amorphous HfO₂ surface bearing 6.7 OH groups per nm², reaction [C6H6N]* + GaMe3 → Me* + [C6H6N]GaMe2 (GaMe3 = trimethylgallium) at a full inhibitor layer of aniline (bound by aniline + OH* → C6H6N* + H2O; 4.2 per nm²), 1.19 nm² cell
functional: optB88-vdW//r2SCAN+rVV10
remark: not checked against measurements; one patch of a glass that a learned potential made
ΔE, separated reactants → adsorbed products: 0.97 eV
ΔE, separated reactants → separated products: 0.81 eV